Calculated properties

## cubic perovskite barium zirconate
r2SCAN-L results
calculated largest energy gap near the Fermi level: 3.386 eV
calculated energy separation between the highest filled and lowest empty states: 3.386 eV
expt.: band gap 5.3 eV (cubic perovskite)

## Hf$_{2}$RuAl$_{3}$ (P6$_{3}$/mmc), (10-10) face, 13.6-Å-thick slab
SevenNet-0 (machine-learned potential) results
surface energy: 1.43 J/m²